DFT results

HISS predicts that an O vacancy in amorphous Ga-Zn oxide (Ga:Zn = 5:1) (174-atom sample no. 4) (remark: a learned potential made the glass; not checked against measurements; corrected for the glass's own relaxation) has a long-range migration barrier from the lowest-energy site, charge state +2 of 2.02 eV.
HISS predicts that a-In-Ge-O (In:Ge = 5:1) containing an H_i defect (structure 1, 155 atoms per cell) (remark: a learned potential made the glass; the activation energy is too high, to judge by measurements on In-Ga-Zn oxides) has a long-range migration barrier from the lowest-energy site, charge state +1 of 1.03 eV.